Simulation summary

At the r2SCAN+rVV10 level, Ag2HgSI2 in Cmc21, no. 36 shows a mass density of 6.34 g/cm³, a decomposition energy ΔEd (compound minus competing phases) of 5 meV per atom and a cohesion energy of 2.44 eV/atom. Experiment gives Ag2HgSI2 (orthorhombic) a density of 6.35 g/cm³ (X-ray density).

At the r2SCAN level, Zr2TaN3 in I4/mmm, no. 139 shows a mass density of 9.72 g/cm³, a cohesion energy of 7.20 eV/atom and a D(EF) of 0.348 per eV per atom.

According to r2SCAN+rVV10, Mg2Al2Se4S in P3m1, no. 156 has a mass density of 3.69 g/cm³, a decomposition energy ΔEd (compound minus competing phases) of 10 meV per atom and a cohesion energy of 4.04 eV/atom.

At the r2SCAN+U level, SrNi4O8 in P-1, no. 2 shows a mass density of 4.58 g/cm³.

At the r2SCAN level, β-TiCu4 shows a mass density of 8.13 g/cm³, a decomposition energy ΔEd (compound minus competing phases) of -12 meV per atom, a cohesion energy of 4.14 eV/atom and a D(EF) of 0.46 per eV per atom.

At the r2SCAN level, Y3NiPt in P21/m, no. 11 shows a mass density of 7.38 g/cm³, a decomposition energy ΔEd (compound minus competing phases) of 45 meV per atom, a cohesion energy of 5.24 eV/atom and a D(EF) of 0.71 per eV per atom.

According to r2SCAN, NaGdMgWO6 in P21 has a mass density of 6.95 g/cm³, a decomposition energy ΔEd (compound minus competing phases) of -20 meV per atom and a cohesion energy of 6.08 eV/atom.

According to r2SCAN, L10 MnIr has a mass density of 15.14 g/cm³, a decomposition energy ΔEd (compound minus competing phases) of -132 meV per atom, a cohesion energy of 5.65 eV/atom and a D(EF) of 0.47 per eV per atom.

At the r2SCAN+rVV10 level, TiTeS in P-3m1, no. 164 shows a mass density of 5.02 g/cm³, a decomposition energy ΔEd (compound minus competing phases) of 68 meV per atom, a cohesion energy of 4.64 eV/atom and a D(EF) of 0.46 per eV per atom.

At the r2SCAN level, Th3Pd6As5 in Pmmn, no. 59 shows a mass density of 10.53 g/cm³, a decomposition energy ΔEd (compound minus competing phases) of -2 meV per atom, a cohesion energy of 5.04 eV/atom and a D(EF) of 0.32 per eV per atom.

According to r2SCAN, Ba4In6O13 in Iba2, no. 45 has a mass density of 6.61 g/cm³, a decomposition energy ΔEd (compound minus competing phases) of 32 meV per atom and a cohesion energy of 4.78 eV/atom.

At the r2SCAN level, Mn2Co2GeSi in Pmc21, no. 26 shows a mass density of 7.28 g/cm³, a decomposition energy ΔEd (compound minus competing phases) of 37 meV per atom, a cohesion energy of 4.42 eV/atom and a D(EF) of 0.15 per eV per atom.

At the r2SCAN+rVV10 level, BeO in Pm-3n shows a mass density of 2.49 g/cm³, a decomposition energy ΔEd (compound minus competing phases) of 129 meV per atom and a cohesion energy of 6.24 eV/atom. In experiments on BeO (P63mc), the cohesive energy is 1183.1 kJ/mol (298.15 K, enthalpy of atomisation at 298 K). In experiments on BeO (alpha, hexagonal, P63mc), the density is 3 g/cm³.

At the r2SCAN+rVV10 level, GdSbTe3 in R3m, no. 160 shows a mass density of 6.52 g/cm³, a decomposition energy ΔEd (compound minus competing phases) of 36 meV per atom and a cohesion energy of 3.77 eV/atom.

According to r2SCAN, AuAl35N36 in P3m1 has a mass density of 3.60 g/cm³, a decomposition energy ΔEd (compound minus competing phases) of 76 meV per atom, a cohesion energy of 5.70 eV/atom and a D(EF) of 0.05 per eV per atom.

According to r2SCAN+rVV10, Mg4Se3S in Pmm2, no. 25 has a mass density of 3.03 g/cm³, a decomposition energy ΔEd (compound minus competing phases) of 36 meV per atom and a cohesion energy of 3.80 eV/atom.